compound & symmetry & system & theory & remark & result \\
\hline
Zr2Mo2C3 & R3m & neutral Zr vacancy (6-fold site), 28-atom cell & DFT (r2SCAN) & - & density of states N(E) averaged over approximately EF ± 0.4 eV 0.480 states/eV per atom \\
MoIr2Co & Amm2 & Pt substituting for Ir (site 2 of 3), 1 in 16 & HSE03 & - & density of states N(E) averaged over approximately EF ± 0.4 eV 0.451 states/eV per atom; electron spin polarization in an energy window around EF 21.79 %; M_tot per cell 14.19 μ_B; maximum local spin moment 2.081 μ_B \\
Nb6Mo5Al & Immm & - & r2SCAN+SOC & - & density of states N(E) averaged over approximately EF ± 0.4 eV 0.615 states/eV per atom \\
Sr2AuAl7 & P4mm & Ga substituting for Al (site 1 of 5), 1 in 28 & SCAN+rVV10 & - & density of states N(E) averaged over approximately EF ± 0.4 eV 0.281 states/eV per atom \\
C11b Cr2Al & I4/mmm & - & DFT (r2SCAN) & - & density of states N(E) averaged over approximately EF ± 0.4 eV 0.719 states/eV per atom \\
HfNbAu & P4/nmm & neutral Hf on the Nb site (HfNb), 24-atom cell & TM & - & density of states N(E) averaged over approximately EF ± 0.4 eV 0.790 states/eV per atom \\
SrCoRuGe2 & I-4m2 & - & AM05 & - & density of states N(E) averaged over approximately EF ± 0.4 eV 0.536 states/eV per atom \\
Zr3Sb4 & I4/mmm & Hf-for-Zr substitution (HfZr) (14-fold site), 1 in 15 & DFT-PBEsol & - & density of states N(E) averaged over approximately EF ± 0.4 eV 0.525 states/eV per atom \\
CaY2In9 & P4/mmm & - & HSEsol & - & density of states N(E) averaged over approximately EF ± 0.4 eV 0.403 states/eV per atom \\
Mn3Co2Pt2Ni5 & Pm & - & DFT (r2SCAN) & - & density of states N(E) averaged over approximately EF ± 0.4 eV 0.613 states/eV per atom; electron spin polarization in an energy window around EF -39.62 %; maximum local spin moment 3.784 μ_B \\
La3Pt2NiZn3 & P-62m & neutral Pt on the Zn site (PtZn), 27-atom cell & r2SCAN+rVV10+SOC & - & density of states N(E) averaged over approximately EF ± 0.4 eV 0.611 states/eV per atom \\
CaZnF5 & C2/c & - & HSEsol & - & density of states N(E) averaged over approximately EF ± 0.4 eV 0.348 states/eV per atom \\
WRu2Ni & P4/mmm & neutral Ni vacancy (VNi), 32-atom cell & r2SCAN+rVV10 & - & density of states N(E) averaged over approximately EF ± 0.4 eV 0.703 states/eV per atom \\
B2 CoGa & Pm-3m & As substituting for Ga, 1 in 16 & DFT-PBEsol & - & density of states N(E) averaged over approximately EF ± 0.4 eV 0.599 states/eV per atom; electron spin polarization in an energy window around EF 16.88 %; M_tot per cell 4.338 μ_B; maximum local spin moment 0.316 μ_B \\
W2Mo8Cr & C2/m & - & DFT (r2SCAN) & - & density of states N(E) averaged over approximately EF ± 0.4 eV 0.592 states/eV per atom \\
UTl3 & Pm-3m & Y-for-U substitution (YU), 1 in 8 & MVS & - & density of states N(E) averaged over approximately EF ± 0.4 eV 0.461 states/eV per atom; electron spin polarization in an energy window around EF 2.98 %; M_tot per cell 2.569 μ_B; maximum local spin moment 2.821 μ_B \\
AuSb2F12 & P-1 & - & r2SCAN+D3(BJ) & doubtful: a missing or small moment may come from starting with too little spin, or none & density of states N(E) averaged over approximately EF ± 0.4 eV 0.181 states/eV per atom \\
Ca6TaO8 & I4/mmm & P substituting for O (6-fold site), 1 in 16 & DFT (r2SCAN) & - & density of states N(E) averaged over approximately EF ± 0.4 eV 0.262 states/eV per atom \\
TiVMo2N4 & P-6m2 & F-for-N substitution (F_N) (next to 3 Mo and 3 V), 1 in 16 & DFT-PBEsol & - & density of states N(E) averaged over approximately EF ± 0.4 eV 0.438 states/eV per atom \\
Ba5Pt2In & Fmmm & - & DFT (r2SCAN) & - & density of states N(E) averaged over approximately EF ± 0.4 eV 0.711 states/eV per atom \\
Cr5Al8 & R3m & Ga-for-Al substitution (GaAl) (next to 9 Al and 3 Cr), 1 in 16 & DFT (r2SCAN) & doubtful & density of states N(E) averaged over approximately EF ± 0.4 eV 0.511 states/eV per atom; electron spin polarization in an energy window around EF -25.89 %; M_tot per cell 7.993 μ_B; maximum local spin moment 2.231 μ_B \\
MgZrCo4 & F-43m & In-for-Mg substitution (InMg), 1 in 4 & r2SCAN+rVV10 & - & density of states N(E) averaged over approximately EF ± 0.4 eV 0.892 states/eV per atom; electron spin polarization in an energy window around EF -48.60 %; maximum local spin moment 1.700 μ_B \\
LaRh2B2N & I4/mmm & - & DFT-PBEsol & - & density of states N(E) averaged over approximately EF ± 0.4 eV 0.183 states/eV per atom \\
Hf6ZrNbN8 & Cm & - & HSE03 & - & density of states N(E) averaged over approximately EF ± 0.4 eV 0.286 states/eV per atom \\